Simulation summary

Compound	Space group	System	Theory	E_vac − E_VBM [eV]
Y2Si3N4O3	P-421m	(100) surface, 11.4 Å film	PBE0@PBE	5.77